Calculated properties

r2SCAN on r2SCAN+rVV10 geometries run on Ru(0001), with a quarter layer of O in hcp hollows (2×2), surface Ru atom (bonded to 9 Ru, and to P of the adsorbate; 1.1 Å below the adsorbate-free surface's top heavy atom) beside intact adsorbed PCl3, coverage 0.99 per nm² (remark: at best metastable, as a reacted form is lower) finished: Bader charge of Ru (ground state) = -0.09 e, Bader charge of Ru (with the core hole, counting its charge) = -0.39 e